Compound  Symmetry  Case  Theory  Result
titanium beryllium boride (Ti$_3$BeB$_5$)  P$\bar{6}$2m  -  r²SCAN  formation energy -0.96 eV per atom
W2GeSi3  P4mm  (001) surface  r²SCAN  surface energy 2.02 J/m²
CsCu3O2  P-3m1  temperature: 900, bands: hse06, carriers: electrons, doping: 19  strained cells' levels (r²SCAN, without spin-orbit coupling)  electrons' deformation potential 1.4 eV
SiB4As3  P-43m  spin-orbit: if heavy  r²SCAN  logarithmic mean energy of the phonons that couple 47.5 meV; London penetration depth without defects in r2SCAN, with any correction for spin-orbit coupling 47 nm; coherence length without defects in r2SCAN, with any correction for spin-orbit coupling 825 nm; product of λ and the phonons' mean square energy in r2SCAN, with any correction for spin-orbit coupling 1565 meV²